Calculated properties

With r2SCAN+rVV10, we obtain for orthorhombic Er2TeSe2 [Immm] a density of 6.74 g/cm³ and an energy above competing phases of 17 meV/atom. With DFT (r2SCAN), we obtain for orthorhombic Sc2MoN4 [Pnma] a density of 4.43 g/cm³, an energy above competing phases of 54 meV/atom and a cohesive energy of 6.07 eV/atom.